- SiCl4 adsorbed on Si-terminated C54-TiSi2(111) precovered with 3.7 N(CH3)2 per nm², 1.36 nm² cell: r²SCAN+rVV10//rev-vdW-DF2 (remark: the same calculation in rev-vdW-DF2 missed its lab check on clean surfaces) adsorption energy E_ads (negative = bound) -0.37 eV, coverage-induced change in adsorption energy from the clean surface (positive if weaker) 0.01 eV
- ordered Hf0.5Zr0.5O2 (Pc), tantalum on the hafnium site complexed with magnesium on the hafnium site, polar orthorhombic phase, Hf and Zr in alternate (001) planes, charge -2, spin 1/2, about C1 symmetry, nucleus: Ta with 7 O at 2.01 to 2.31 Å, part of the defect and with the most spin: PBEsol on HSE06 geometries (remark: transition-metal guests' couplings missed their lab check; much of the isotropic part may be the PAW potential's error; the PAW potential made test molecules' isotropic parts too large; the orbital term is left out, and may be large; the isotropic part lacks core polarization) isotropic hyperfine coupling constant of ¹⁸¹Ta -240 MHz
- TiSi (titanium silicide) (Pnma), iodine at an interstitial site, another low-energy configuration, substitutional I on the Si sublattice with the ejected Si left off-lattice, I with 7 Ti and 3 Si neighbors and 0.24 Å from the closest Si site of the perfect crystal: r2SCAN meta-GGA shortest iodine-titanium distance 2.56 angstrom, shortest iodine-silicon distance 2.76 angstrom
- the reaction Ni(PF3)4* → Ni(PF3)3* + PF3* on Ni/Si-terminated NiSi(111) precovered with 2.6 N(CH3)2 per nm², 1.54 nm² cell: harmonic transition-state theory on rev-vdW-DF2 (remark: this method missed its lab check on clean surfaces' barriers; no saddle was found on the path; may be too fast, as any rise to the separated fragments isn't counted) log10 k_fwd (s⁻¹) at 200 °C 3.0, log10 k_fwd (s⁻¹) at 300 °C 5.0, log10 k_fwd (s⁻¹) at 400 °C 6.5, log10 of the reactive sticking probability at 300 °C, assuming no blocking by the layer -8.2
- hexagonal La2O3, oxygen self-interstitial, total magnetization (μB): 0 for q = 0, 1 for q = -1, metastable minimum for q = 0: HSE06 hybrid DFT (remark: a lower electronic state was found; one charge is never the lowest (negative U); from an extrapolated curve; such values missed their lab check) Franck–Condon shift dFC in charge state -1, from the geometry of charge state 0 4.21 eV
- Mo(110) (clean), band of the antisymmetric C-H stretch of CH3 bonded to Mo and Si (2 modes per cell) at the reacting site after the step SiMe3(NMe2) → SiMe3* + NMe2*, supercell cross-section 1.1 nm²: rev-vdW-DF2 (remark: not checked against measurements; the product may have lower forms) IIR per cell (E ⊥ surface) 0.0 km/mol
- amorphous In-Ga-Zn oxide (In:Ga:Zn = 1:3:6), O atom (neighbours Zn at 2.06 Å (which has 4 O), Zn at 2.08 Å (5 O), In at 2.11 Å (5 O), In at 2.14 Å (4 O); 2.78 Å from the defect) at an O vacancy holding one H (charge 0; as H on metal; the missing O was bonded to 3 In and 1 Zn; nearest metals Zn at 2.3 Å, In at 2.3 Å, In at 2.3 Å, In at 2.6 Å and In at 3.0 Å): r2SCAN meta-GGA (remark: not checked against measurements; a learned potential made the glass; it may ionize in a larger cell; this form is never the stable one in HSE06) isotropic hyperfine interaction constant of the ¹⁷O nucleus -58.5 MHz, smallest-magnitude principal value of the ¹⁷O hyperfine tensor -50.4 MHz, principal value of A(¹⁷O) with the second-largest magnitude -50.5 MHz, largest-magnitude ¹⁷O A-tensor principal component -74.6 MHz
- reaction Ru(EtCp)2* + O* → Ru(cyclo[C(CH2CH3)CCHCHCH])(EtCp)* + OH* on Ru(10-15) precovered with 5.9 O per nm², cell cross-section 1.69 nm^2: harmonic transition-state theory on r²SCAN+rVV10//rev-vdW-DF2 (remark: the same calculation in rev-vdW-DF2 missed its lab check on clean surfaces' barriers; the layer rearranges into a higher form than its reference, and a lower one may exist; an adsorbate's ring lies on the surface, and has nearly left its metal; an adsorbed state may be short-lived; the search may have missed a lower arrangement of the layer; may be too fast, as any rise to the separated fragments isn't counted) log10(kf/s⁻¹) at 200 °C, per site at unit coverages -2.4, log10(kf/s⁻¹) at 300 °C, per site at unit coverages 0.2, log10(kf/s⁻¹) at 400 °C, per site at unit coverages 2.0
- Re (P6_3/mmc), hafnium substitutional: RPBE on r²SCAN geometries (remark: not checked against measurements) dissolution energy of Hf, referenced to bulk Hf 0.86 eV
- zinc-blende CdTe (F-43m), Bi on Te's site: HSE06 hybrid DFT (remark: not checked against measurements) emission FWHM at 300 K for electron capture in charge state 0 0.31 eV
- amorphous oxide of Ga and Zn in the atomic ratio 1:5, O atom (bonded to 1 Ga and 3 Zn at 1.90 to 2.12 Å), defect-free, melt-quenched sample 5: r2SCAN meta-GGA (remark: such values missed their lab check; a learned potential made the glass) ¹⁷O quadrupolar coupling constant C_Q 3.42 MHz, asymmetry ηQ of the quadrupole coupling tensor 0.82
- wurtzite AlN, molybdenum on the aluminum site, total magnetization (μB): 3 for q = 0, 4 for q = -1, metastable minimum for q = 0: DD-r²SCAN (remark: the carrier changes its orbital on the way; such barriers missed their lab check, and real ones can be far lower) classical activation energy for electron capture at charge 0, from the CC diagram 0.58 eV, Marcus barrier for conduction-band electron capture by the 0 charge state 0.41 eV